DFT results

- zinc-blende MnTe, (111) plane strained biaxially by +1.5%: WC D(E) averaged from about 0.2 eV below to about 0.2 eV above EF 0.584 states/eV per atom, average Fermi velocity 1.847 10⁵ m/s, spin polarisation of the electronic states near the Fermi level -60.41 %, largest on-site spin moment 4.325 μB; vs lab value: unstrained MnTe (NiAs type, P63/mmc): ordered moment = 5 μB (for Mn)
- Lu4ScAl5 (space group P4/mmm, #123): DFT-PBEsol D(E) averaged from about 0.2 eV below to about 0.2 eV above EF 0.415 states/eV per atom
- CoSn4 (space group Ccce, #68), constrained to the AuSn4 lattice: DFT-r2SCAN (remark: doubtful) D(E) averaged from about 0.2 eV below to about 0.2 eV above EF 0.633 states/eV per atom
- In3Se4 (space group R-3m, #166), external pressure of 3 GPa: DFT (LDA) D(E) averaged from about 0.2 eV below to about 0.2 eV above EF 0.161 states/eV per atom
- 1T-NbSe2 (space group P-3m1), +2.4% uniaxial strain along [11-20], other dimensions held: HSE06+D3(BJ) D(E) averaged from about 0.2 eV below to about 0.2 eV above EF 0.454 states/eV per atom, average Fermi velocity 5.961 10⁵ m/s, E(ε) − E(0) 5.587 meV atom⁻¹, uniaxial stress (tension positive) 3.621 GPa
- GaAl2C (space group R-3m): MS2 D(E) averaged from about 0.2 eV below to about 0.2 eV above EF 0.113 states/eV per atom
- Cu4Si (space group I4/m, #87), -1% axial strain in the [110] direction: r2SCAN+D3(BJ)-ATM D(E) averaged from about 0.2 eV below to about 0.2 eV above EF 0.247 states/eV per atom, E(ε) − E(0) 0.497 meV atom⁻¹, uniaxial stress (tension positive) -1.321 GPa
- Sc2TiC2 (space group C2/m): AM05 D(E) averaged from about 0.2 eV below to about 0.2 eV above EF 0.459 states/eV per atom
- Fe4CoPd2Ni (space group P4/mmm, #123): DFT-PBEsol D(E) averaged from about 0.2 eV below to about 0.2 eV above EF 0.850 states/eV per atom, spin polarisation of the electronic states near the Fermi level -58.36 %, largest on-site spin moment 2.690 μB, magnetocrystalline anisotropy per atom (positive favours an easy axis over an easy plane) 0.034 meV atom⁻¹, magnetocrystalline anisotropy energy per unit volume (positive values favor an easy axis) 0.448 MJ/m³, orbital contribution to the magnetic moment of the most magnetic element 0.057 μB
- CoNiAl2 (space group Pmma, #51), constrained to the RhNiAl2 lattice: DFT (LDA) D(E) averaged from about 0.2 eV below to about 0.2 eV above EF 0.632 states/eV per atom
- YRh2P2 (space group P4/nmm, #129): TPSS D(E) averaged from about 0.2 eV below to about 0.2 eV above EF 0.490 states/eV per atom
- Zr3S4Te2 (space group C2/m, #12): rVV10 D(E) averaged from about 0.2 eV below to about 0.2 eV above EF 0.187 states/eV per atom
- MnAuLi (space group I4mm, #107), constrained to the MnAuAg lattice: DFT (LDA) D(E) averaged from about 0.2 eV below to about 0.2 eV above EF 0.408 states/eV per atom, average Fermi velocity 5.439 10⁵ m/s, spin polarisation of the electronic states near the Fermi level -26.52 %, largest on-site spin moment 3.674 μB
- Au2CuSbS4 (space group I-42m), on the lattice of Ag2CuSbS4: DFT-PBEsol D(E) averaged from about 0.2 eV below to about 0.2 eV above EF 0.431 states/eV per atom
- Sb2Ga2Se3Te3 (space group P2/m, #10), under +5.4% shear between [010] and [100]: rev-vdW-DF2 D(E) averaged from about 0.2 eV below to about 0.2 eV above EF 0.360 states/eV per atom, E(ε) − E(0) 6.237 meV atom⁻¹, shear stress component 1.324 GPa
- Mo3W3Si2 (space group R32, #155): PBEsol+SOC D(E) averaged from about 0.2 eV below to about 0.2 eV above EF 0.468 states/eV per atom